Calculations on a free-standing (10$\bar{1}$0) slab, 0.7 nm thick, of ruthenium metal in P6$_3$/mmc (6 atomic layers, both faces Ru-terminated and cut 0.78 Å above the next layer, with 8.7 O atoms/nm² adsorbed in an ordered layer on the top face, 300 K, current along [0001]) with r2SCAN meta-GGA (remark: not checked against measurements; magnetic here, unlike the bulk, perhaps spuriously; functionals differ widely on its moments) yield a ballistic-limit G/W of 6.01 G₀/nm, a conductance per unit cross-section in the ballistic limit of 0.662 ×10¹⁵ S/m², a ballistic conductance per unit area relative to bulk of 0.394, a ratio of electrical conductivity to that of the bulk for a common constant relaxation time of 0.137, a majority-spin ballistic conductance fraction G$_{maj}$/(G$_{maj}$ + G$_{min}$) of 59 % and a ballistic conductance normalised by that of the bare film for the same transport direction of 0.584.

With rev-vdW-DF2//r2SCAN+rVV10, we obtain for the reaction In(NMe2)2* + F* + HNMe2(g) → In(NMe2)3* + HF(g) at a top In atom (originally bonded to 6 F) on InF3(01-12) (1.17 nm² cell) (remark: not checked against measurements; a state may be metastable) an energy of reaction for ligand uptake of 0.60 eV.

Calculations on a 2-atom Ir cluster on bare Si0.5Ge0.5(100), with buckled dimers (p(2×2)) (lowest form found, including any reaction with the surface) with rev-vdW-DF2 (remark: the same calculation in r2SCAN+rVV10 missed its lab check; may include a change of the surface itself; an atom lies within the surface; it reacts with the surface, and a lower structure may well be missing) yield an energy per metal atom referenced to the bulk phase of the metal of 0.66 eV and an E$_b$/n relative to isolated gas-phase atoms (positive = bound) of 7.05 eV.

With DFT (PBEsol), we obtain for WSi$_2$ (C11b) (211) twin boundary with Cl on Si sites (one solute atom per 0.85 nm²) (remark: not checked against measurements) a Rice-Wang ΔW$_{sep}$ per solute, no solute migration to a better surface site after cleavage (< 0 embrittling) of -2.27 eV.

Calculations on O at an interstitial site in amorphous In-Ga-Zn oxide (In:Ga:Zn = 1:3:2 at. ratio) (at a site where it rests at charge 0 as a peroxide ion, with O bonded to Zn at 1.98 Å, Zn at 2.07 Å, and O bonded to Ga at 1.85 Å, Ga at 2.13 Å, Fermi level at the conduction band minimum, against ½O2) with r2SCAN meta-GGA (remark: a learned potential made the glass; not checked against measurements, and a related check on crystals missed; one site in one model; includes a lasting rearrangement of the glass) yield a defect formation energy, q = -2 of -1.10 eV.

With RPBE on r2SCAN geometries, we obtain for silicon hopping between interstitial positions in tungsten semicarbide in P$\bar{3}$1m (remark: not checked against measurements) an activation energy for migration within the (001) plane of 1.18 eV, a 3D migration barrier of 2.11 eV and a highest saddle-point energy along the Si diffusion path relative to bulk Si of 5.20 eV.

With r2SCAN + Landauer transport, we obtain for the hcp Ru(0001) / MnP-type NiSi(010) junction (listed from the bottom up, matched at 13:3 surface cells, strained by up to 2.8%, each crystal's close-packed rows turned from the last one's by 3°) (remark: this method missed its lab check on sharp joins of pure metals; an idealized interface; a lower structure may exist) an AR of 1.71 fΩ m², a mean electron reflectance for upward incidence from the lower Ru of 79.6 %, a mean backscattering probability for electrons from the upper NiSi of 37.5 % and an area-normalised Landauer conductance, G/A of 0.3428 ×10¹⁵ S/m².

Calculations on Cu$_{80}$Si$_{20}$ (amorphous) (melt-quenched) with DFT (PBEsol) (remark: a learned potential made the glass) yield a DOS(E$_F$) of 0.25 states/(eV atom).